Calculated properties

[vdW-DF2] CaY2Te3(11-20) slab (P-3m1, No. 164), 6.5 Å film: density of states within about 0.2 eV of the Fermi energy = 0.650 states/eV per atom
[r²SCAN] Ba2As(100) slab (I4/mmm, No. 139), 4.9 Å film: density of states within about 0.2 eV of the Fermi energy = 1.239 states/eV per atom
[HSE06] Hf2ZnC(001) slab (Cmcm, No. 63), 6.7 Å film: density of states within about 0.2 eV of the Fermi energy = 0.305 states/eV per atom
[HSE03] VPd, film, in (001) orientation,, about 12 Å thick: density of states within about 0.2 eV of the Fermi energy = 1.151 states/eV per atom
[vdW-DF-cx] Ba2CoN2 (C2/m, No. 12): density of states within about 0.2 eV of the Fermi energy = 0.520 states/eV per atom, spin polarisation of the electronic states near the Fermi level = -44.08 %, largest single-site spin moment (m_max) = 0.725 μ_B
[PBEsol] SrMg2Pt (Cmcm): density of states within about 0.2 eV of the Fermi energy = 0.541 states/eV per atom, polycrystalline shear modulus in the Voigt-Reuss-Hill approximation = 24.05 GPa, VRH-averaged elastic modulus E = 61.20 GPa, ν_H = 0.272, polycrystalline longitudinal sound velocity = 3.675 km/s, polycrystalline shear wave velocity = 2.056 km/s
[PBEsol] Hf2Nb2CN3 (P2/m, No. 10): density of states within about 0.2 eV of the Fermi energy = 0.378 states/eV per atom, polycrystalline shear modulus in the Voigt-Reuss-Hill approximation = 161.1 GPa, VRH-averaged elastic modulus E = 408.6 GPa, ν_H = 0.268, polycrystalline longitudinal sound velocity = 6.749 km/s, polycrystalline shear wave velocity = 3.798 km/s
[HSE06] WAl, film, in (001) orientation,, about 11 Å thick: density of states within about 0.2 eV of the Fermi energy = 0.416 states/eV per atom
[HSE06] Ru2CoCuAl2 (P4/mmm, No. 123): density of states within about 0.2 eV of the Fermi energy = 0.676 states/eV per atom
[LDA] Zr3NiCu2Al3 (P-62m), (10-10) surface, 22.5 Å film: density of states within about 0.2 eV of the Fermi energy = 0.645 states/eV per atom
[r²SCAN] Y6In2C (Fm-3m): density of states within about 0.2 eV of the Fermi energy = 0.746 states/eV per atom
[PBEsol] Rh2Co3(101) slab (I4/mmm, No. 139), 7.7 Å film: density of states within about 0.2 eV of the Fermi energy = 1.534 states/eV per atom, spin polarisation of the electronic states near the Fermi level = -25.36 %, largest single-site spin moment (m_max) = 1.921 μ_B
[PBEsol] BaZnP (C2/m, No. 12): density of states within about 0.2 eV of the Fermi energy = 0.209 states/eV per atom
[OFR2] Hf2Zn(100) slab (I4/mmm, No. 139), 11.2 Å film: density of states within about 0.2 eV of the Fermi energy = 1.028 states/eV per atom
[vdW-DF2] Y5PdAl4(110) slab (P4/mmm, No. 123), 5.0 Å film: density of states within about 0.2 eV of the Fermi energy = 0.877 states/eV per atom
[vdW-DF2] Mg2Zr2Zn, (001) film, about 10 Å thick (on the ordered crystal's own axes): density of states within about 0.2 eV of the Fermi energy = 0.940 states/eV per atom